{"compound": "dried amorphous SiO2 surface with strained, exposed Si and a free OH density of 1.4 nm⁻²", "system": "C atom (in C5H13AlO; bonded to H, O and 2 C) of reacted AlMe2(OiPr) (inserted into a surface Si-O bond), coverage 0.69 per nm²", "method": "r2SCAN ΔSCF on r2SCAN+rVV10 geometries", "remark": "not checked against measurements; one small patch, and a learned potential made the glass; the surface is metastable, as it has a lower form; other products may be lower", "C 1s CLS (zero at C attached to H, O and 2 C in gas-phase Me2AlOiPr) [eV]": 1.32, "initial-state part of the C 1s shift (relative to C bonded to H, O and 2 C in gaseous AlMe2(OiPr)) [eV]": 2.02, "final-state (screening) part of the C 1s shift (relative to C bonded to H, O and 2 C in gaseous AlMe2(OiPr)) [eV]": -0.70}